Relaxed structures from a DFT study of the ligand transfer F* + CCl4 → Cl* + CFCl3, which hands Cl to a top Si atom (originally bonded to 3 O and 1 F) on α-cristobalite SiO2(101) with 4.9 F per nm²

They can include metastable forms and reference structures, such as a clean host or a free molecule. Learned potentials proposed many of the starting structures, and made any amorphous part.

A slab (CCl4F8H8O56Si32), relaxed in r2SCAN+rVV10 with the first 40 atoms held:
109
Lattice="12.8567 0 0 -2.0524 12.6918 0 0 0 25" pbc="T T F"
H 7.08 2.814 6
H 3.353 5.987 6
H -0.375 9.16 6
H 8.755 12.333 6
H 1.73 0.184 6.474
H 10.859 3.357 6.474
H 7.132 6.53 6.474
H 3.405 9.703 6.474
O 5.86 1.102 7.332
O 2.133 4.275 7.332
O 11.262 7.448 7.332
O 7.535 10.621 7.332
Si 6.589 2.542 7.355
Si 2.862 5.715 7.355
Si -0.866 8.888 7.355
Si 8.264 12.061 7.355
Si 2.254 0.295 7.843
O 9.267 0.518 7.774
Si 11.383 3.467 7.843
O 5.539 3.691 7.774
Si 7.656 6.64 7.843
O 1.812 6.864 7.774
Si 3.929 9.813 7.843
O 10.941 10.037 7.774
O 0 2.816 7.898
O 9.129 5.989 7.898
O 5.402 9.162 7.898
O 1.675 12.335 7.898
Si 5.232 0.017 8.345
O 2.383 1.84 8.29
Si 1.505 3.19 8.345
O 11.512 5.013 8.29
Si 10.634 6.363 8.345
O 7.785 8.186 8.29
Si 6.907 9.536 8.345
O 4.058 11.358 8.29
O 7.806 2.577 8.414
O 4.078 5.75 8.414
O 0.351 8.923 8.414
O 9.481 12.096 8.414
Si 9.104 1.719 8.845
Si 5.376 4.892 8.844
Si 1.649 8.064 8.845
Si 10.778 11.237 8.845
O 10.407 2.675 8.866
O 6.681 5.846 8.865
O 2.953 9.019 8.865
O -0.775 12.193 8.866
O 5.258 0.646 9.834
O 1.536 3.817 9.834
O 10.665 6.987 9.836
O 6.943 10.171 9.83
O 8.905 1.128 10.332
O 5.17 4.296 10.326
O 1.447 7.473 10.332
O 10.578 10.642 10.331
Si 4.705 0.362 11.322
O 0.244 2.106 11.322
Si 0.989 3.539 11.325
O 9.391 5.276 11.343
Si 10.124 6.716 11.33
O 5.662 8.439 11.291
Si 6.389 9.882 11.317
O 1.916 11.616 11.311
O 3.652 1.508 11.743
O -0.057 4.695 11.738
O 9.076 7.869 11.742
O 5.336 11.03 11.735
Si 9.513 1.271 11.824
Si 5.789 4.441 11.813
Si 2.068 7.622 11.818
Si -1.669 10.794 11.821
O 10.986 0.615 11.889
O 7.265 3.789 11.864
O 3.542 6.971 11.871
O -0.2 10.13 11.889
O 5.931 5.994 12.233
O 2.203 9.173 12.244
O -1.522 12.347 12.237
Si 12.494 0.989 12.31
O 9.655 2.822 12.255
Si 8.763 4.157 12.314
Si 5.05 7.336 12.296
Si 1.308 10.507 12.307
O 5.922 0.397 12.381
O 2.205 3.579 12.384
O 11.346 6.764 12.383
O 7.599 9.922 12.383
O 8.529 0.489 12.829
Si 3.506 2.722 12.8
O 4.824 3.639 12.815
Si -0.213 5.904 12.797
O 1.098 6.834 12.834
Si 8.905 9.078 12.8
O 10.204 10.025 12.836
Si 5.174 12.239 12.794
F 5.104 7.939 13.747
F 12.529 1.552 13.777
F 8.765 4.715 13.786
F 1.343 11.079 13.771
F 3.299 2.142 14.24
F -0.419 5.322 14.237
F 8.697 8.491 14.237
F 4.966 11.656 14.233
Cl 3.211 5.587 15.03
Cl 6.045 5.246 15.608
C 4.448 5.545 16.317
Cl 4.458 7.101 17.152
Cl 4.053 4.249 17.449

A slab (CCl4F8H8O56Si32), relaxed in r2SCAN+rVV10 with the first 40 atoms held:
109
Lattice="12.8567 0 0 -2.0524 12.6918 0 0 0 25" pbc="T T F"
H 7.08 2.814 6
H 3.353 5.987 6
H -0.375 9.16 6
H 8.755 12.333 6
H 1.73 0.184 6.474
H 10.859 3.357 6.474
H 7.132 6.53 6.474
H 3.405 9.703 6.474
O 5.86 1.102 7.332
O 2.133 4.275 7.332
O 11.262 7.448 7.332
O 7.535 10.621 7.332
Si 6.589 2.542 7.355
Si 2.862 5.715 7.355
Si -0.866 8.888 7.355
Si 8.264 12.061 7.355
Si 2.254 0.295 7.843
O 9.267 0.518 7.774
Si 11.383 3.467 7.843
O 5.539 3.691 7.774
Si 7.656 6.64 7.843
O 1.812 6.864 7.774
Si 3.929 9.813 7.843
O 10.941 10.037 7.774
O 0 2.816 7.898
O 9.129 5.989 7.898
O 5.402 9.162 7.898
O 1.675 12.335 7.898
Si 5.232 0.017 8.345
O 2.383 1.84 8.29
Si 1.505 3.19 8.345
O 11.512 5.013 8.29
Si 10.634 6.363 8.345
O 7.785 8.186 8.29
Si 6.907 9.536 8.345
O 4.058 11.358 8.29
O 7.806 2.577 8.414
O 4.078 5.75 8.414
O 0.351 8.923 8.414
O 9.481 12.096 8.414
Si 9.104 1.719 8.844
Si 5.377 4.892 8.845
Si 1.649 8.064 8.845
Si 10.779 11.238 8.845
O 10.407 2.675 8.866
O 6.681 5.846 8.865
O 2.952 9.02 8.865
O -0.775 12.193 8.865
O 5.258 0.642 9.836
O 1.531 3.825 9.83
O 10.66 6.988 9.835
O 6.946 10.165 9.831
O 8.902 1.127 10.33
O 5.179 4.3 10.332
O 1.448 7.472 10.331
O 10.581 10.645 10.332
Si 4.7 0.385 11.328
O 0.22 2.132 11.321
Si 0.969 3.564 11.318
O 9.346 5.305 11.339
Si 10.101 6.734 11.326
O 5.62 8.478 11.316
Si 6.375 9.906 11.317
O 1.884 11.653 11.334
O 3.672 1.561 11.73
O -0.071 4.73 11.719
O 9.066 7.905 11.722
O 5.339 11.078 11.7
Si 9.507 1.288 11.821
Si 5.779 4.468 11.824
Si 2.054 7.636 11.822
Si -1.677 10.812 11.825
O 10.977 0.627 11.897
O 7.244 3.796 11.911
O 3.522 6.972 11.9
O -0.211 10.143 11.915
O 9.652 2.844 12.229
O 5.934 6.027 12.22
O 2.2 9.193 12.225
O -1.524 12.37 12.224
Si 12.485 1.007 12.309
Si 8.754 4.175 12.321
Si 5.032 7.354 12.307
Si 1.3 10.522 12.318
O 5.909 0.407 12.395
O 2.181 3.605 12.379
O 11.313 6.773 12.389
O 7.579 9.94 12.391
O 8.519 0.522 12.833
Si 3.49 2.764 12.793
O 4.779 3.721 12.838
Si -0.235 5.926 12.792
O 1.063 6.874 12.836
Si 8.892 9.1 12.794
O 10.184 10.057 12.838
Si 5.172 12.26 12.791
F 12.529 1.563 13.779
F 8.798 4.719 13.795
F 5.076 7.912 13.776
F 1.351 11.068 13.793
F 3.264 2.176 14.226
F -0.436 5.325 14.225
F 8.692 8.498 14.226
F 4.993 11.62 14.209
Cl 6.763 2.175 15.281
Cl 4.834 0.213 16.201
C 5.788 1.62 16.672
Cl 4.72 2.934 17.183
Cl 6.877 1.188 17.997

A slab (CCl4F8H8O56Si32), relaxed in r2SCAN+rVV10 with the first 40 atoms held:
109
Lattice="12.8567 0 0 -2.0524 12.6918 0 0 0 25" pbc="T T F"
H 7.08 2.814 6
H 3.353 5.987 6
H -0.375 9.16 6
H 8.755 12.333 6
H 1.73 0.184 6.474
H 10.859 3.357 6.474
H 7.132 6.53 6.474
H 3.405 9.703 6.474
O 5.86 1.102 7.332
O 2.133 4.275 7.332
O 11.262 7.448 7.332
O 7.535 10.621 7.332
Si 6.589 2.542 7.355
Si 2.862 5.715 7.355
Si -0.866 8.888 7.355
Si 8.264 12.061 7.355
Si 2.254 0.295 7.843
O 9.267 0.518 7.774
Si 11.383 3.467 7.843
O 5.539 3.691 7.774
Si 7.656 6.64 7.843
O 1.812 6.864 7.774
Si 3.929 9.813 7.843
O 10.941 10.037 7.774
O 0 2.816 7.898
O 9.129 5.989 7.898
O 5.402 9.162 7.898
O 1.675 12.335 7.898
Si 5.232 0.017 8.345
O 2.383 1.84 8.29
Si 1.505 3.19 8.345
O 11.512 5.013 8.29
Si 10.634 6.363 8.345
O 7.785 8.186 8.29
Si 6.907 9.536 8.345
O 4.058 11.358 8.29
O 7.806 2.577 8.414
O 4.078 5.75 8.414
O 0.351 8.923 8.414
O 9.481 12.096 8.414
Si 9.104 1.719 8.846
Si 5.376 4.892 8.844
Si 1.649 8.065 8.845
Si 10.778 11.237 8.846
O 10.408 2.674 8.866
O 6.681 5.846 8.865
O 2.953 9.019 8.866
O -0.774 12.192 8.866
O 5.26 0.645 9.834
O 1.537 3.816 9.835
O 10.666 6.987 9.836
O 6.943 10.173 9.829
O 8.903 1.128 10.333
O 5.172 4.295 10.325
O 1.444 7.473 10.331
O 10.576 10.642 10.331
Si 4.704 0.356 11.32
O 0.243 2.096 11.313
Si 0.987 3.531 11.324
O 9.393 5.267 11.331
Si 10.125 6.708 11.329
O 5.663 8.434 11.282
Si 6.387 9.878 11.315
O 1.916 11.609 11.303
O 3.649 1.5 11.74
O -0.059 4.685 11.742
O 9.073 7.856 11.747
O 5.333 11.023 11.737
Si 9.51 1.268 11.826
Si 5.787 4.438 11.814
Si 2.066 7.62 11.817
Si -1.672 10.789 11.823
O 10.982 0.612 11.891
O 7.263 3.788 11.868
O 3.54 6.971 11.868
O -0.202 10.128 11.889
O 5.927 5.992 12.233
O 2.198 9.17 12.248
O -1.528 12.341 12.244
Si 12.491 0.986 12.308
O 9.652 2.818 12.26
Si 8.763 4.157 12.311
Si 5.049 7.336 12.291
Si 1.306 10.505 12.304
O 5.918 0.389 12.382
O 2.201 3.567 12.386
O 11.345 6.751 12.386
O 7.6 9.916 12.378
O 8.526 0.484 12.828
Si 3.504 2.713 12.798
O 4.819 3.634 12.812
Si -0.212 5.895 12.799
O 1.098 6.827 12.832
Si 8.901 9.068 12.8
O 10.203 10.012 12.835
Si 5.171 12.233 12.795
F 5.103 7.948 13.737
F 12.53 1.559 13.771
F 8.771 4.729 13.778
F 1.343 11.087 13.764
F 3.303 2.129 14.237
F -0.411 5.317 14.241
F 8.684 8.488 14.239
F 4.965 11.65 14.234
Cl 3.214 5.58 15.041
Cl 6.061 5.269 15.577
C 4.453 5.4 16.314
Cl 4.11 3.941 17.248
Cl 4.403 6.82 17.363
